Computed values

geikielite (MgTiO3) (R-3, No. 148), (10-11) surface, 4.2 Å film / HISS / calculated smallest direct gap 6.028 eV; vs observed: bulk MgTiO3 (R-3): band gap 3.7 eV (298 K)
SrCaGa2 (Amm2) / DFT (r2SCAN) / density of states within about 0.2 eV of the Fermi level 0.460 states/eV per atom / mean Fermi velocity 5.327 10⁵ m/s
Ti3TlC (Pm-3m) / vdW-DF-cx / density of states within about 0.4 eV of the Fermi level 0.771 states/eV per atom / shear modulus (Hill average) 89.05 GPa / Young's modulus (Hill average) 224.4 GPa / elastic constant C11 299.9 GPa / elastic constant C12 83.72 GPa / elastic constant C44 78.21 GPa
orthorhombic Co3 Ni5 (Pmm2, No. 25), neutral Co antisite on the Ni site (CoNi) (site 4 of 5), 32-atom cell / DFT (r2SCAN) / density of states within about 0.4 eV of the Fermi level 0.998 states/eV per atom / spin polarisation near the Fermi level -73.19 % / net spin moment of the cell 38.05 μB / largest spin moment on one atom 2.001 μB
orthorhombic Ru1 Ta2 (Fmmm, No. 69) / DFT-LDA / volume 15.8 Å³/atom
tetragonal Ag1 Al2 Te4 (P-42m, No. 111), neutral interstitial Te (Te_{i}), 28-atom cell, from the pure elements / hybrid DFT (HSE06) (remark: doubtful: it includes the strain energy of another functional's geometry) / defect formation energy 0.31 eV
hexagonal Ge2 Pd6 Sb1 (10-10) (P-62m, No. 189), 18.5 Å film / optB88-vdW / work function 4.58 eV
monoclinic Bi1 Cs1 N1 (C2/m, No. 12) / DFT (PBEsol) / volume 36.3 Å³/atom
trigonal Ba3 Mo1 O9 Y2 (P-3m1, No. 164), neutral Y antisite on the Ba site (YBa) (site 1 of 2), 30-atom cell, from the pure elements / DFT-LDA (remark: doubtful: it includes the strain energy of another functional's geometry) / defect formation energy 2.00 eV
Cu1 Ga1 Ir1 V1, (110) thin film, about 10 Å thick, with Mn for the outermost Cu / DFT (PBEsol) (remark: doubtful) / mean distance to the nearest neighbour 2.472 Å / height between the outermost atoms 8.902 Å / distance from a replaced site to the nearest atom of the rest of the film 2.366 Å
orthorhombic N3 Nb1 Zr3 (001) (Cmcm, No. 63), 11.5 Å film / DFT (PBEsol) / surface energy 1.76 J/m2
SrCa2Te3 (P-3m1), P substituting for Te (next to 6 Ca), 16.7% P / SCAN / net spin moment of the cell 1 μB
two-layer pseudowollastonite (CaSiO3), Cr substitutional on Si (CrSi) (site 2 of 2), 1 in 6 / DD-r²SCANH / calculated widest gap near the Fermi level 6.463 eV / calculated gap between filled and empty levels 6.463 eV / net spin moment of the cell 2 μB / largest spin moment on one atom 1.656 μB
tetragonal Ag1 Cr1 Pd14 (P4/mmm, No. 123), neutral missing Pd atom (VPd) (site 4 of 5), 32-atom cell, from the pure elements / DFT (r2SCAN) (remark: doubtful: it includes the strain energy of another functional's geometry) / defect formation energy 1.00 eV
Sc4SnC2Se (P-6m2), (11-20) surface, 5.1 Å film / DFT (r2SCAN) / electron affinity 3.38 eV
orthorhombic La1 S3 Yb1 (Cmcm, No. 63) / DFT (PBEsol) / bulk modulus 82 GPa